DFT results

r²SCAN with semicore states run on amorphous indium zinc oxide with an atomic In:Zn ratio of 1:2, O atom (bonded to 1 In and 2 Zn at 1.90 to 2.03 Å), no defects, quench #2 (remark: such values missed their lab check; a learned potential made the glass) finished: ¹⁷O quadrupole coupling constant (C_Q) = 4.17 MHz
PBEsol ΔSCF on r²SCAN+rVV10 geometries run on amorphous Al2O3 with 7.2 OH per nm², C atom (bonded to 3 H and C; 0.8 Å above the adsorbate-free surface's top heavy atom) of intact adsorbed acetylacetone (enol), coverage 0.90 per nm² (remark: one small patch, and a learned potential made the glass; the surface is metastable, as it has a lower form) finished: binding energy E_b of the carbon 1s level with respect to the vacuum level of the surface without adsorbates (calibrated to one measured line) = 290.89 eV
RPBE//rev-vdW-DF2 run on adlayer of dmap on Ni(111), 1.32 nm² cell, dmap: 1-dimethylamino-2-propoxide (remark: not checked against measurements) finished: average formation energy per adsorbate at a coverage of 0.8 nm⁻², relative to gas-phase CH4, H2O, NH3 and H2 = 5.92 eV, average formation energy per adsorbate at a coverage of 1.5 nm⁻², relative to gas-phase CH4, H2O, NH3 and H2 = 6.12 eV, average formation energy per adsorbate at a coverage of 2.3 nm⁻², relative to gas-phase CH4, H2O, NH3 and H2 = 6.37 eV, average formation energy per adsorbate at a coverage of 3.0 nm⁻², relative to gas-phase CH4, H2O, NH3 and H2 = 6.57 eV, average formation energy per adsorbate at a coverage of 3.8 nm⁻², relative to gas-phase CH4, H2O, NH3 and H2 = 6.75 eV
ωB97M-V//ωB97X-D3(BJ) run on gas-phase dissociative electron attachment e⁻ + Ir(acac)(cod) → Ir(cod) + acac⁻, acac: acetylacetonato, cod: 1,5-cyclooctadiene (remark: not checked against measurements) finished: thermochemical threshold E_th(0 K) = 2.43 eV
DFT (r2SCAN) run on wurtzite aluminium nitride (#186), Sb-on-Al substitution finished: Bader charge of the Sb atom in charge state +2 = 2.40 e, Bader charge of the Sb atom in charge state +1 = 1.89 e, Bader charge of the Sb atom in charge state 0 = 1.50 e, Bader charge of the Sb atom in charge state -1 = 0.93 e, Bader charge of the Sb atom in charge state -2 = 0.33 e
rev-vdW-DF2 with spin-orbit coupling run on In2S3/In2S3 bilayer with α-In2Se3-type layers, octahedral sides outward and stacking sequence AcBbA BcCaB, notation starts at the bottom, capitals mark anions, charge added by symmetric dual gating, carriers thermalized at 300 K, structure kept fixed (remark: not checked against measurements) finished: p_1/p_tot (layers numbered from the bottom) at hole doping p_tot = 3×10¹³ cm⁻² = 0.51, p_2/p_tot (layers numbered from the bottom) at hole doping p_tot = 3×10¹³ cm⁻² = 0.49, p_1/p_tot (layers numbered from the bottom) at hole doping p_tot = 1×10¹³ cm⁻² = 0.52, p_2/p_tot (layers numbered from the bottom) at hole doping p_tot = 1×10¹³ cm⁻² = 0.48, p_1/p_tot (layers numbered from the bottom) at hole doping p_tot = 0.3×10¹³ cm⁻² = 0.55, p_2/p_tot (layers numbered from the bottom) at hole doping p_tot = 0.3×10¹³ cm⁻² = 0.45
transition-state theory on RPBE with PBEsol's prefactor run on a single Rh adatom at an A step (with a square microfacet), with Ta in every second site of its edge, of Rh(111) (remark: the same calculation in r2SCAN+rVV10 missed its lab check on barriers; the added element's arrangement is assumed) finished: rate constant k(25 °C) per path for hops along the step's lower edge = 0.00039 s⁻¹, rate constant k(100 °C) per path for hops along the step's lower edge = 0.65 s⁻¹, rate constant k(250 °C) per path for hops along the step's lower edge = 3000 s⁻¹, rate constant k(400 °C) per path for hops along the step's lower edge = 330000 s⁻¹
ωB97M-V//ωB97X-D3(BJ) run on gaseous ZrCp2, name: bis(cyclopentadienyl)zirconium (remark: the singlet is spin-contaminated, so the true gap is probably about twice this) finished: ΔE_elec(singlet − triplet) = 0.12 eV
ωB97M-V/SMD//B3LYP-D4 run on the aqueous cleavage of the Si-N bond of SiF3-NH2 (a cluster model of silicon nitride) by HF with H3O⁺, 3 further explicit waters, etchant at 1 mol/L, its parts already together, a second alternative to the lowest path found, associative path (remark: this method missed its lab check; rough, as a constrained structure stands in for a saddle; ωB97M-V's Si-N barriers are far below those from measured etch rates) finished: overall free-energy barrier ΔG‡ (25 °C, largest climb from the reactants or any earlier minimum) = 73.0 kJ mol⁻¹
BEEF-vdW on rev-vdW-DF2 geometries run on pristine Cu2O(111), ordered monolayer of the phosphonic acid C6H7O3P (R-PO(OH)2 → RPO3H* + H*, R = phenyl, H* on a surface anion), 4.84 molecules/nm², 3 per cell (remark: this kind of calculation missed its lab check; such changes were mostly too negative; a non-stoichiometric surface may be more stable; not every molecule is bonded to the surface; protons moved, so the layer isn't quite the equation's product; includes a rearrangement of the surface) finished: work function change upon coating (vacuum level shift, no band bending) = -1.36 eV
hybrid DFT (HSE06) run on Cl_O in a-InGaZnO4, fourfold-coordinated O site, originally 1.90 Å from Ga, 2.13 Å from Zn, 2.18 and 2.25 Å from two In, Fermi level at the bottom of the conduction band, ½Cl2 and ½O2 as references (remark: a learned potential made the glass; not checked against measurements; one site in one model; includes a lasting rearrangement of the glass) finished: formation energy of the defect in the +1 charge state = 1.62 eV
rev-vdW-DF2 run on elementary step cyclo[CH(SiI3)CHCHCHCH]_ads → Cp_ads + SiI3_ads at the silicon-terminated NbSi2(10-12) surface (remark: not checked against measurements) finished: ΔE_rxn (species adsorbed separately) = -0.72 eV
DFT (PBEsol) run on interstitial O at the coincidence interface of Al-terminated θ-CuAl2(001) with TiN(001), solute coverage 1 atom per 0.72 nm², 1:4 coincidence cell, 0° rotation, TiN strained 0.3% and 0.3% (remark: not checked against measurements; an idealized interface, with no sites tried inside the TiN) finished: E_seg,min (bulk interstitial reference in CuAl2, negative = bound) = -0.35 eV
LAK ΔSCF on r²SCAN geometries run on amorphous oxide with a metal composition of In:Ga:Zn = 1:1:2, O atom (neighbours Ga at 1.85 Å (which has 4 O), Zn at 1.96 Å (4 O), Zn at 2.06 Å (4 O), In at 2.27 Å (6 O); 2.86 Å from the defect) at an O vacancy (charge +2; the missing O was bonded to 1 In, 1 Ga and 2 Zn; nearest metals Zn at 2.4 Å, In at 2.4 Å, Zn at 2.6 Å, Ga at 2.8 Å and Ga at 3.6 Å) (remark: not checked against measurements; a learned potential made the glass; includes a lasting rearrangement of the glass; without the cell's charged background, about 0.2 eV higher per unit of positive charge) finished: O 1s core-level binding energy shift relative to the O average in the defect-free film = 0.57 eV
DFT (r2SCAN) run on amorphous oxide with a metal composition of In:Ga:Zn = 1:3:6, H atom (neighbours Zn at 1.76 Å (which has 3 O), Zn at 1.80 Å (4 O); nearest O at 2.22 and 2.30 Å) with the most spin in its sphere at interstitial H (charge 0; as H on metal; nearest metals Zn at 1.8 Å, Zn at 1.8 Å, Ga at 2.4 Å, Ga at 2.7 Å and Zn at 3.0 Å) (remark: a learned potential made the glass; the structure isn't a minimum in HSE06; this form is never the stable one in HSE06) finished: N_s↑ − N_s↓ in the atom's PAW sphere = 0.214 electrons
r²SCAN+rVV10 run on wurtzite-structure GaN containing 8.33 at.% zinc and 8.33 at.% tin relative to total cations, zero stress, one Ga40Zn4Sn4N48 special quasirandom structure (SQS) finished: mean basal-plane Born effective charge of Ga (⊥ c) = 2.66 e, average cc component of the Born effective charge tensor of Ga = 2.79 e, mean basal-plane Born effective charge of Zn (⊥ c) = 1.92 e, average cc component of the Born effective charge tensor of Zn = 2.07 e, mean basal-plane Born effective charge of Sn (⊥ c) = 3.27 e, average cc component of the Born effective charge tensor of Sn = 3.48 e